Simulation summary

Within DFT (r2SCAN), tetragonal Ta$_{2}$RhAu [P4/mmm] is found to have a principal EFG component V$_{zz}$ at the Ta site of 3.71 ×10²¹ V/m², a η of the EFG at Ta of 0.00, an absolute value of eQV_zz/h at the tantalum nucleus of 285 MHz, a Ta NQR frequency ν$_{NQR}$ (highest line) of 61.0 MHz, a principal EFG component V$_{zz}$ at the Au site of -24.2 ×10²¹ V/m² and a η of the EFG at Au of 0.00. trigonal CaYIrO$_{6}$ [P-31c] was studied in DFT (r2SCAN), where its principal EFG component V$_{zz}$ at the Ir site equals 12.2 ×10²¹ V/m², its η of the EFG at Ir equals 0.00, its absolute value of eQV_zz/h at the iridium nucleus equals 241 MHz and its Ir NQR frequency ν$_{NQR}$ (highest line) equals 121 MHz. Within DFT (r2SCAN), monoclinic Tl$_{2}$AuF$_{8}$ [C2/m] is found to have a principal EFG component V$_{zz}$ at the Au site of -4.38 ×10²¹ V/m², a η of the EFG at Au of 0.93, an absolute value of eQV_zz/h at the gold nucleus of 57.9 MHz and an Au NQR frequency ν$_{NQR}$ (highest line) of 32.9 MHz. Within DFT (r2SCAN), Sc2IrCuIn4 [Amm2] is found to have a principal EFG component V$_{zz}$ at the Ir site of 12.5 ×10²¹ V/m², a η of the EFG at Ir of 0.44, an absolute value of eQV_zz/h at the iridium nucleus of 247 MHz and an Ir NQR frequency ν$_{NQR}$ (highest line) of 127 MHz. Within DFT (r2SCAN), tetragonal Pt$_{5}$ZnTe [P4/mmm] is found to have a principal EFG component V$_{zz}$ at the Te site of 2.88 ×10²¹ V/m². monoclinic PtZn$_{2}$Ga [C2/m] was studied in DFT (r2SCAN), where its principal EFG component V$_{zz}$ at the Pt site equals -6.22 ×10²¹ V/m² and its η of the EFG at Pt equals 0.19. Within DFT (r2SCAN), orthorhombic ScRuIrGa [Pmmm] is found to have a principal EFG component V$_{zz}$ at the Ir site of 15.4 ×10²¹ V/m², a η of the EFG at Ir of 1, an absolute value of eQV_zz/h at the iridium nucleus of 305 MHz and an Ir NQR frequency ν$_{NQR}$ (highest line) of 176 MHz. Within DFT (r2SCAN), Cu2FeSnS4 [P-42m] is found to have a principal EFG component V$_{zz}$ at the Sn site of 1.34 ×10²¹ V/m². Within r2SCAN+rVV10, K3Pa3PuTe8 [R-3m] is found to have a principal EFG component V$_{zz}$ at the K site of -0.75 ×10²¹ V/m², a η of the EFG at K of 0.57, an absolute value of eQV_zz/h at the potassium nucleus of 1.10 MHz and a K NQR frequency ν$_{NQR}$ (highest line) of 0.580 MHz. hexagonal ScAuGe [P-6m2] was studied in DFT (r2SCAN), where its principal EFG component V$_{zz}$ at the Au site equals 0.42 ×10²¹ V/m², its η of the EFG at Au equals 0.00, its absolute value of eQV_zz/h at the gold nucleus equals 5.61 MHz and its Au NQR frequency ν$_{NQR}$ (highest line) equals 2.81 MHz. BaLaPt2 [R-3m] was studied in DFT (r2SCAN), where its principal EFG component V$_{zz}$ at the Pt site equals 0.17 ×10²¹ V/m² and its η of the EFG at Pt equals 0.00. Within DFT (r2SCAN), monoclinic Sr$_{3}$Ca$_{2}$Ga$_{2}$ [C2/m] is found to have a principal EFG component V$_{zz}$ at the Ca site of 1.55 ×10²¹ V/m², a η of the EFG at Ca of 0.10, an absolute value of eQV_zz/h at the calcium nucleus of 1.53 MHz, a Ca NQR frequency ν$_{NQR}$ (highest line) of 0.327 MHz, a principal EFG component V$_{zz}$ at the Ga site of 6.94 ×10²¹ V/m² and a η of the EFG at Ga of 0.73. Within DFT (r2SCAN), tetragonal La$_{5}$Au$_{2}$In [I4/mcm] is found to have a principal EFG component V$_{zz}$ at the Au site of -8.94 ×10²¹ V/m², a η of the EFG at Au of 0.99, an absolute value of eQV_zz/h at the gold nucleus of 118 MHz and an Au NQR frequency ν$_{NQR}$ (highest line) of 68.0 MHz. Within DFT (r2SCAN), orthorhombic Ba$_{7}$Au$_{2}$In$_{2}$ [Cmmm] is found to have a principal EFG component V$_{zz}$ at the Au site of -12.8 ×10²¹ V/m², a η of the EFG at Au of 0.46, an absolute value of eQV_zz/h at the gold nucleus of 169 MHz, an Au NQR frequency ν$_{NQR}$ (highest line) of 87.4 MHz, a principal EFG component V$_{zz}$ at the In site of -7.96 ×10²¹ V/m² and a η of the EFG at In of 0.59. orthorhombic Y$_{5}$RhPt$_{2}$ [Pbam] was studied in DFT (r2SCAN), where its principal EFG component V$_{zz}$ at the Pt site equals -1.96 ×10²¹ V/m² and its η of the EFG at Pt equals 0.49. Within r2SCAN+rVV10, rhombohedral K$_{4}$HgP$_{2}$ [R-3m] is found to have a principal EFG component V$_{zz}$ at the Hg site of -77.0 ×10²¹ V/m², a η of the EFG at Hg of 0.00, an absolute value of eQV_zz/h at the mercury nucleus of 721 MHz and a Hg NQR frequency ν$_{NQR}$ (highest line) of 360 MHz. hexagonal ScIr$_{3}$B$_{4}$ [P6$_{3}$/m] was studied in DFT (r2SCAN), where its principal EFG component V$_{zz}$ at the Ir site equals 16.1 ×10²¹ V/m², its η of the EFG at Ir equals 0.67, its absolute value of eQV_zz/h at the iridium nucleus equals 318 MHz and its Ir NQR frequency ν$_{NQR}$ (highest line) equals 171 MHz. rhombohedral HgTiO$_{3}$ [R-3c] was studied in DFT (r2SCAN), where its principal EFG component V$_{zz}$ at the Hg site equals 28.9 ×10²¹ V/m², its η of the EFG at Hg equals 0.00, its absolute value of eQV_zz/h at the mercury nucleus equals 270 MHz and its Hg NQR frequency ν$_{NQR}$ (highest line) equals 135 MHz. Within DFT (r2SCAN), tetragonal Hf$_{2}$NiPt$_{9}$ [P4/mmm] is found to have a principal EFG component V$_{zz}$ at the Hf site of -1.79 ×10²¹ V/m², an absolute value of eQV_zz/h at the hafnium nucleus of 146 MHz, a Hf NQR frequency ν$_{NQR}$ (highest line) of 31.2 MHz, a principal EFG component V$_{zz}$ at the Ni site of -1.50 ×10²¹ V/m² and a η of the EFG at Ni of 0.72. Within DFT (r2SCAN), HgIn8 [I4/mmm] is found to have a principal EFG component V$_{zz}$ at the Hg site of 2.11 ×10²¹ V/m², a η of the EFG at Hg of 0.00, an absolute value of eQV_zz/h at the mercury nucleus of 19.7 MHz and a Hg NQR frequency ν$_{NQR}$ (highest line) of 9.87 MHz. tetragonal MgZrIrPt [I-4m2] was studied in DFT (r2SCAN), where its principal EFG component V$_{zz}$ at the Pt site equals 7.10 ×10²¹ V/m² and its η of the EFG at Pt equals 0.00. monoclinic Sr$_{8}$ZnIn$_{2}$ [C2/m] was studied in DFT (r2SCAN), where its principal EFG component V$_{zz}$ at the Zn site equals -0.81 ×10²¹ V/m², its η of the EFG at Zn equals 0.98, its absolute value of eQV_zz/h at the zinc nucleus equals 2.39 MHz, its Zn NQR frequency ν$_{NQR}$ (highest line) equals 0.635 MHz, its principal EFG component V$_{zz}$ at the In site equals -8.19 ×10²¹ V/m² and its η of the EFG at In equals 0.68. Within DFT (r2SCAN), Hf2Pd3Au [P4mm] is found to have a principal EFG component V$_{zz}$ at the Au site of -20.3 ×10²¹ V/m², a η of the EFG at Au of 0.00, an absolute value of eQV_zz/h at the gold nucleus of 269 MHz and an Au NQR frequency ν$_{NQR}$ (highest line) of 135 MHz. Within DFT (r2SCAN), YPt2Zn3 [P6/mmm] is found to have a principal EFG component V$_{zz}$ at the Pt site of 5.09 ×10²¹ V/m² and a η of the EFG at Pt of 0.00. orthorhombic Sr$_{6}$MgCu [Amm2] was studied in DFT (r2SCAN), where its principal EFG component V$_{zz}$ at the Mg site equals 1.11 ×10²¹ V/m², its η of the EFG at Mg equals 0.24, its absolute value of eQV_zz/h at the magnesium nucleus equals 5.35 MHz, its Mg NQR frequency ν$_{NQR}$ (highest line) equals 1.59 MHz, its principal EFG component V$_{zz}$ at the Cu site equals 2.16 ×10²¹ V/m² and its η of the EFG at Cu equals 0.04. orthorhombic ScIr$_{2}$Si [Cmcm] was studied in DFT (r2SCAN), where its principal EFG component V$_{zz}$ at the Ir site equals 13.9 ×10²¹ V/m² and its η of the EFG at Ir equals 0.70. Within DFT (r2SCAN), WPdAu [P4/nmm] is found to have a principal EFG component V$_{zz}$ at the W site of -2.90 ×10²¹ V/m². hexagonal LaPtZn [P-6m2] was studied in DFT (r2SCAN), where its principal EFG component V$_{zz}$ at the Pt site equals 28.6 ×10²¹ V/m² and its η of the EFG at Pt equals 0.00. Within DFT (r2SCAN), monoclinic Ni$_{6}$AuZn$_{2}$ [C2/m] is found to have a principal EFG component V$_{zz}$ at the Au site of -8.09 ×10²¹ V/m², a η of the EFG at Au of 0.49, an absolute value of eQV_zz/h at the gold nucleus of 107 MHz and an Au NQR frequency ν$_{NQR}$ (highest line) of 55.7 MHz. trigonal K$_{3}$YOs$_{2}$O$_{9}$ [P-3m1] was studied in DFT (r2SCAN), where its principal EFG component V$_{zz}$ at the Os site equals -1.32 ×10²¹ V/m², its η of the EFG at Os equals 0.00, its absolute value of eQV_zz/h at the osmium nucleus equals 27.6 MHz and its Os NQR frequency ν$_{NQR}$ (highest line) equals 13.8 MHz. Within DFT (r2SCAN), orthorhombic Cu$_{2}$AuZn$_{5}$ [Fmmm] is found to have a principal EFG component V$_{zz}$ at the Au site of -2.55 ×10²¹ V/m² and a η of the EFG at Au of 0.55. orthorhombic Ca$_{3}$Pt$_{2}$Bi$_{3}$ [Cmcm] was studied in r2SCAN+rVV10, where its principal EFG component V$_{zz}$ at the Pt site equals 13.5 ×10²¹ V/m² and its η of the EFG at Pt equals 0.33.